DFT results

HSE06 predicts that normal spinel Mg2TiO4 has a calculated E_gap of 6.3 eV.

r2SCAN gives Na2MnSi2O6 [Fdd2] a largest atomic spin magnetic moment of 4.480 μB.

PBEsol predicts that SiGe9 [Imm2] (-1.5% biaxial strain in the (100) plane) (remark: doubtful: the gap is so narrow that the bands may be crossed or inverted) has a calculated minimum direct band gap of 0.328 eV.

PBE gives In5P2As2Sb [I-4m2] a heat of formation of -0.2 eV/atom.

LDA gives HfVO4 [Pmc2_1] (+1% strain applied along the [001] axis) an atomic volume of 17 Å^3/atom.

rev-vdW-DF2 gives Pb3C2Ge [Imm2] an atomic volume of 23 Å^3/atom.

PBE gives HgPbO3 [Cmcm] (remark: doubtful) an electronic DOS in a window of about ±0.2 eV centered on the Fermi energy of 0.078 states/eV per atom.

PBEsol gives W12TaMo [P-1] an electronic DOS in a window of about ±0.4 eV centered on the Fermi energy of 0.436 states/eV per atom.

GW (G₀W₀@PBE) gives Ga4Te3S [P3m1] (-2% biaxial strain in the (0001) plane) a calculated E_gap of 1.0 eV.

PBE gives Ag5CuIn2 [Pmm2] (+1% strain applied along the [010] axis) a unit-cell parameter a of 4.769 Å, a lattice constant b of 5.960 Å, a unit-cell parameter c of 5.151 Å, a D_calc of 9.442 g/cm3, an average nearest-neighbor distance of 2.912 Å and a shortest In nearest-neighbour distance of 2.896 Å.

SevenNet-l3i5 (machine-learned potential) predicts that Ti2TaMoSi4 [Pmm2] has a heat of formation of -0.5 eV/atom.

PBE gives InGa4P5 [Imm2] a m_e* of 0.09 mₑ.

HSE06@PBE gives SnGeSiN4 [P2_1/m] a calculated E_gap of 3.3 eV.

PBE+U gives CSiO4 [C2] (remark: doubtful) a directional harmonic mean hole mass ⟨1/m_h*⟩⁻¹ of 3.485 mₑ.

r2SCAN predicts that InGaTe3 [R32] has an electronic DOS in a window of about ±0.2 eV centered on the Fermi energy of 0.138 states/eV per atom, a Voigt–Reuss–Hill shear modulus of 8.50 GPa, a polycrystalline Young's modulus (Hill) of 24.13 GPa, a stiffness matrix element C11 of 72.35 GPa, a stiffness matrix element C12 of 50.58 GPa and a stiffness matrix element C13 of 31.70 GPa.

PBEsol predicts that Ti3NbSi2Ge2 [Pmmm] has an atomic volume of 15 Å^3/atom.

PBEsol gives FeCo2Pt [Pmm2] (+1.6% uniaxial strain along [010]) a longest Fe bond length in the first coordination shell of 2.628 Å and a mean transverse strain ε_trans of -0.395 %.

LDA predicts that Pb2Si4CGe5 [P3m1] (pressure: 6 GPa) has an electronic DOS in a window of about ±0.4 eV centered on the Fermi energy of 0.371 states/eV per atom.

PBE predicts that a sheet of ScSbTe3 has a m_e* of 0.28 mₑ.

PBE gives TlAl2 [P-3m1] a heat of formation of 0.3 eV/atom.

SevenNet-l3i5 (machine-learned potential) gives Sr3MgNb2O9 [P-3m1] a Voigt–Reuss–Hill shear modulus of 64.68 GPa, a polycrystalline Young's modulus (Hill) of 167.0 GPa, a stiffness matrix element C11 of 226.2 GPa, a stiffness matrix element C12 of 90.08 GPa, a stiffness matrix element C13 of 82.73 GPa and a stiffness matrix element C33 of 233.3 GPa.

PET-MAD-S 1.6 (machine-learned potential) predicts that IrCS4 [P2_1/c] (+0.75% strain applied along the [100] axis) has an atomic volume of 18 Å^3/atom.

AM05 predicts that Pb2HfSnO6 [P4/mmm] has a calculated E_gap of 2.2 eV.

r2SCAN predicts that Si2GeN4 [P1] (remark: without LO-TO splitting) has a maximum zone-center phonon frequency (no LO-TO splitting) of 1023 cm-1.